{"formula": "a free-standing (0001) film of 6 cation layers cut from hexagonal (P-3m1) La2O3", "case": "indexed on a 3.9 × 3.9 × 6.1 Å cell, 2×2 cell, bare, doped with 1 Hf for La and 1 N for O per 53 Å² cell, dopants in the middle layers", "xc": "PBEsol on r2SCAN+rVV10 geometries", "remark": "not checked against measurements", "solution energy (taking up monoclinic HfO2 and NH3 and giving off hexagonal La2O3 and H2O) [eV per Hf]": 3.442, "magnitude of the change on doping in the vacuum-level step [eV]": 0.29}